compound  symmetry  theory  result
Nb1 S4 Ti1  Cmmm  DFT (PBEsol)  density of states N(E) averaged over approximately E_F ± 0.2 eV 0.483 states/eV per atom; total energy with respect to the R-3m structure -189.7 meV per atom
Mo1 S3 Ta1 Te1  P3m1  DFT-LDA  density of states N(E) averaged over approximately E_F ± 0.2 eV 0.458 states/eV per atom